* ZrNb3In2C2 (P3m1): r2SCAN colour CIELAB (L*) 75, colour CIELAB (a*) 0.00, colour CIELAB (b*) 0.00, colour CIELAB (C*) 0.00
* CaLaMgTaO6 (Pc): r2SCAN bulk over shear modulus 1.83, longitudinal sound speed 6.40 km/s, transverse sound speed 3.60 km/s, mean sound speed 4.01 km/s, Debye temperature 516 K, minimum lattice thermal conductivity 1.4 W/(m K)
* MnGa2PuO8 (Cmmm): r2SCAN electron mass (along c) 1.4 m_e, electron mass (along a) 1.5 m_e, electron mass (along b) 3.5 m_e
* MgZrRhAl (F-43m): r2SCAN elastic constant (C11) 176 GPa, elastic constant (C12) 111 GPa, elastic constant (C44) 91.4 GPa
* Zr5Ga3 (P63/mcm): r2SCAN energy of formation -0.58 eV/atom
* Ag6Zn12Al (R-3): r2SCAN reflectance (450 nm) 75 %, reflectance (550 nm) 76 %, reflectance (633 nm) 77 %, reflectance (650 nm) 77 %
* Na5AuSe12 (P21): r2SCAN+rVV10 mean Bader charge (Na) 0.85 e, mean Bader charge (Au) 0.11 e, mean Bader charge (Se) -0.36 e
* Ba2SrAs2 (P-3m1): HSE06 theoretical band gap 0.90 eV
* AgBi2O4 (P4/ncc): r2SCAN net moment 0.00 μB/atom
* CaSbS2F (P4/nmm), 121Sb Mössbauer spectrum: r2SCAN+rVV10 isomer shift against InSb (Sb) -5.91 mm/s, quadrupole coupling (Sb) 9.64 mm/s, field gradient Vzz (Sb) -22.0 ×10²¹ V/m², field gradient's asymmetry (Sb) 0.00
* PtCu3Au (C2/c): r2SCAN mean Bader charge (Pt) -0.55 e, mean Bader charge (Cu) 0.31 e, mean Bader charge (Au) -0.37 e
* Na4Ga3Ge3O12Br (P-43n): r2SCAN shifted to the HSE06 gap onset of direct absorption at 10 per μm 5.77 eV, direct absorption at 589 nm 0.00 per μm, efficiency of an ideal solar cell 0.5 μm thick by direct absorption 0.0 %
* Cs2Pr2ZrSe6 (C2/m): HSE06 (remark: 4f levels left out) theoretical least direct gap 2.57 eV
* HgBeS2 (I-42d): r2SCAN bulk over shear modulus 2.19, longitudinal sound speed 4.56 km/s, transverse sound speed 2.43 km/s, mean sound speed 2.72 km/s, Debye temperature 302 K, minimum lattice thermal conductivity 0.73 W/(m K)
* Sm2NiGa9Ge2 (P4/nmm): r2SCAN interband ε2 (3 eV) 21, interband ε2 (5 eV) 6.9
* TiCoPt2 (I4/mmm): r2SCAN width of hyperbolic range 0.06 eV, mean interband ε2 from 800 to 2500 nm 18
* W2FeIr9 (P4/mmm): r2SCAN volume 14.3 Å³/atom
* Ca2Ag4In3 (Cmce): r2SCAN interband ε2 (0.5 eV) 89, interband ε2 (0.75 eV) 61, interband ε2 (1 eV) 50, interband ε2 (1.25 eV) 34, interband ε2 (1.5 eV) 19, interband ε2 (2 eV) 11
* BaNi4As2 (R-3m): r2SCAN nearest neighbours (Ni–As) 2.33 Å, nearest neighbours (Ba–As) 3.27 Å
* MnFeIr6 (P4/mmm): r2SCAN energy of formation -0.16 eV/atom
* Gd2H2IBr3 (P3m1): r2SCAN+rVV10 energy of formation -1.65 eV/atom
* K3Bi2ScS6 (C2/m): r2SCAN+rVV10 theoretical least direct gap with spin-orbit coupling 1.76 eV
* La2NiPd3Al2 (P3m1): r2SCAN permittivity at 633 nm (ε1) -1.5, permittivity at 633 nm (ε2) 13
* CsK2Au3As2 (R-3m): r2SCAN+rVV10 shifted to the HSE06 gap refractive index at long wavelengths 2.96, electronic permittivity 8.74, refractive index at 589 nm 3.87, birefringence at long wavelengths 0.214, birefringence at 589 nm 0.705, onset of direct absorption at 1 per μm 1.50 eV